Simulation summary

compound, system, method, remark, Mo-P distance [Å]
gaseous Mo(PH3), name: (phosphine)molybdenum, ωB97X-D3(BJ), "a species has a lower, rearranged form", 2.664